Simulation summary

methyl-terminated amorphous SiO$_{2}$ with residual OH (2.8 Si-CH$_{3}$ and 1.4 OH per nm²), a model of SiOCH, reaction CoCp(CO)2 → Co(C5H5)(CO)* + CO (CoCp(CO)2 = dicarbonyl(cyclopentadienyl)cobalt) at a full inhibitor layer of acetic acid (bound by AcOH + OH* → C2H3O2* + H2O; 0.7 per nm²), 1.45 nm² cell / r2SCAN+rVV10 (remark: one patch of a glass that a learned potential made; the slab may have a lower form) / Co–O distance of the forming or breaking bond in the activated complex 2.10 Å / Co–C distance of the forming or breaking bond in the activated complex 2.70 Å